- TiPtSi in F-43m: r2SCAN+rVV10 computed band gap 1.11 eV
- Ba4SnGeSeS7 in P1: r2SCAN+D3(BJ)-ATM mean electronic relative permittivity 4.657, long-wavelength refractive index (mean over directions) 2.158
- Cs2Li4Br5Cl in I-42m: r²SCAN volume 29.2 Å³ per atom
- NbAu6Ga in P4/mmm: MACE-MPA-0 (machine-learned potential) shear modulus (Hill average) 15.24 GPa, Young's modulus (Hill average) 43.99 GPa, elastic constant C11 149.2 GPa, elastic constant C12 120.6 GPa, elastic constant C13 123.4 GPa, elastic constant C33 137.3 GPa
- PdCuS2 in Pmna, on the lattice of PtCuS2: r²SCAN density of states within about 0.2 eV of the Fermi level 0.280 states/eV per atom
- Zr3Ti3AgIn in R3: HSE formation energy -0.04 eV per atom
- Fe2As2O7 in C2/m, on the lattice of Fe2P2O7: GGA-PBEsol lowest optical phonon at the zone centre (negative if imaginary) -114.7 cm⁻¹
- Tl2InH3F6 in C2/m: DFT-LDA (remark: doubtful: it includes the strain energy of another functional's geometry) energy of mixing from TlHF2 and InHF2 in the R-3m structure -0.387 meV/atom
- AlGa2PO7 in Cm: SevenNet-0 (machine-learned potential) volume 11.1 Å³ per atom
- MoW3S12 in P4: DFT-LDA electron effective mass 0.38 electron masses
- Zr3NbC4 in Cmmm: PET-OMAD-S (machine-learned potential) formation energy -0.90 eV per atom
- SrLiBi in P-6m2: HISS+SOC (remark: doubtful: the gap is so narrow that the bands may be crossed or inverted) computed smallest direct gap 0.746 eV
- HfMn2O6 in P-31m: GGA-PBEsol (remark: not the ground state) magnetic moment 0.67 μB per atom
- IrRuCu2Al4 in Cmm2: WC density of states within about 0.2 eV of the Fermi level 0.335 states/eV per atom
- ZrPd2Au in I4/mmm, 20 GPa: DFT-LDA density of states within about 0.2 eV of the Fermi level 0.291 states/eV per atom, mean Fermi velocity 6.357 10⁵ m/s
- Sn2PtSe3S3 in P1: r2SCAN+rVV10 formation energy -0.53 eV per atom